Simulation summary

[DFT (PBEsol)] RuSi [Pm-3m], Ru vacancy (remark: the same calculation in r2SCAN missed its lab check on diffusion in compounds): activation energy for migration = 4.08 eV, diffusion activation energy Q, E_f + E_m, stoichiometric composition at 300 °C = 4.92 eV
[hybrid DFT (HSE06)] 4H-SiC, Cl_C defect, 4H polytype, charge +2, spin 1/2, on the hexagonal site of C, about Cs symmetry, nucleus: Si with 3 C at 1.83 Å, 1 Cl at 2.50 Å and 3 Si at 2.62 to 2.63 Å, with the most spin (remark: the isotropic part lacks core polarization): A_iso(²⁹Si) = -123 MHz, ²⁹Si dipolar hyperfine coupling T (A∥ = a_iso + 2T) = -46.0 MHz
[rev-vdW-DF2] AlHF* → AlF* + H* on the Al-terminated Al3Ta(110) surface (remark: this method puts whole depositions too far uphill): ΔE_rxn (species adsorbed separately) = 0.71 eV
[HSE06-D3(BJ)//r²SCAN+rVV10] hydroxylated tetragonal SrTiO3(001), SrO-ended, with 3.3 OH that bridge two Sr and 3.3 lattice OH per nm², etch step *Sr + *OH + HF(g) → *Sr-F + H2O(g) (HF turning OH into H2O, with its F going to Sr), 1.21 nm² cell (remark: not checked against measurements; a better way to the gas may need less; no saddle was found; the surface is metastable, as it has a lower form): maximum energy climb along the path through desorption, from any state to a later one = 1.33 eV